Calculated properties

Calculations on ThReB4 (Cmmm) with r²SCAN yield an elastic stiffness C44 of 218 GPa, an elastic stiffness C55 of 181 GPa and an elastic stiffness C66 of 217 GPa.
With r²SCAN, we obtain for ZrSiP2 (Pm) a number of 4d electrons per zirconium atom in filled states of 3.1, an occupied Zr 4d band centre relative to EF of -3.58 eV, a number of 3p electrons per silicon atom in filled states of 2.5, a number of 3p electrons per phosphorus atom in filled states of 3.7 and an occupied P 3p band centre relative to EF of -4.04 eV.
Calculations on Ca₂B₅ (C2/c, no. 15) with r²SCAN yield an elastic stiffness C46 of -30.8 GPa.
With r²SCAN, we obtain for Mn₅Co₄Ru (P4/mmm, no. 123) a shortest Mn–Co bond length of 2.46 Å and a shortest Mn–Ru bond length of 2.59 Å.
With r²SCAN, we obtain for BaLaMg₂In₂ (P3̄m1, no. 164) an elastic stiffness C11 of 88.6 GPa, an elastic stiffness C12 of 17.2 GPa, an elastic stiffness C13 of 14.6 GPa, an elastic stiffness C33 of 51.9 GPa, an elastic stiffness C44 of 18.4 GPa and an elastic stiffness C14 of -0.2 GPa.
Calculations on hafnium indium carbide (R3m, no. 160) with r²SCAN yield an incompressibility of 137 GPa.
Calculations on Co₃SnB (Pm3̄m, no. 221) with r²SCAN yield an elastic stiffness C11 of 383 GPa, an elastic stiffness C12 of 91.2 GPa and an elastic stiffness C44 of 73.0 GPa.
Calculations on CaMg3Rh2 (P6/mmm) with r²SCAN yield a real part of the dielectric constant at a wavelength of 633 nm of -3.4 and an imaginary permittivity ε″ at 633 nm of 12.
With r²SCAN, we obtain for Nb₄CuP (P4/mcc, no. 124) a V/N of 16 Å³ per atom.
Calculations on BaSr2IrO6 (P21/c) with HSE yield a computed bandgap of 2.2 eV.
Calculations on MgPd5P (P4/mmm) with r²SCAN yield an ε2^inter(0.5 eV) of 18, an ε2^inter(0.75 eV) of 39, an ε2^inter(1 eV) of 35, an ε2^inter(1.25 eV) of 36, an ε2^inter(1.5 eV) of 28 and an ε2^inter(2 eV) of 25.
Calculations on K₃NpPu₂O₉ (P3̄m1, no. 164) with r²SCAN yield a magnitude of the spin contribution to the neptunium magnetic moment in the presence of SOC of 0.96 μB.